DFT-r2SCAN gives an In atom (bonded to 5 O; 3.64 Å from the defect) at interstitial H (charge +1; as a hydroxyl; nearest metals Ga at 2.3 Å, Zn at 2.6 Å, Zn at 2.9 Å, Zn at 3.6 Å and Zn at 3.6 Å) in a-InGaZnO4 at a low density of 5.53 g/cm³ (remark: not checked against measurements; a learned potential made the glass; includes a lasting rearrangement of the glass; without the cell's charged background, about 0.2 eV higher per unit of positive charge; with the core hole its sign may differ) an In 1s binding energy shift without final-state effects, relative to the In average in the defect-free film of -0.19 eV and an initial-state ΔBE(In 1s) vs. the same atom without the defect of -0.05 eV.